Computed values

When Si: the Si(001) surface with 1 As, 1 P and 3 H added, structure 8e0396 is calculated with PBEsol, the E − E_start is -0.37 eV. We ran r2SCAN on HfO2: the (−111) surface of monoclinic HfO2 with 2 F, 2 N, 1 O and 1 H added, structure 6333c2 and found that its E − E_start is -10.23 eV.